With DFT (LDA), we obtain for Hf3SnO8 (C2/c) a total energy with respect to the Amm2-ordered phase of -8.366 meV per atom. Calculations on ScInN2 (P4/mmm) with revPBE (remark: doubtful: it includes the strain energy of another functional's geometry) yield a total energy with respect to the Amm2-ordered phase of 16.94 meV per atom. With SCAN, we obtain for KLaTi2O6 (P4/mmm) (remark: doubtful: it includes the strain energy of another functional's geometry) a total energy with respect to the Amm2-ordered phase of 18.43 meV per atom. With WC, we obtain for Sr2ScNbO6 (I4/mmm) (remark: doubtful: it includes the strain energy of another functional's geometry) a total energy with respect to the Amm2-ordered phase of -39.74 meV per atom. Calculations on In4Al2B2Sb3As5 (P1) with SCAN (remark: doubtful: it includes the strain energy of another functional's geometry) yield a total energy with respect to the Amm2-ordered phase of 22.70 meV per atom. With MACE-MPA-0 (machine-learned potential), we obtain for TaNb2N3 (Cmcm) (ordered Cmcm structure with 33% unlike-atom pairs) a total energy with respect to the Amm2-ordered phase of -7.294 meV per atom.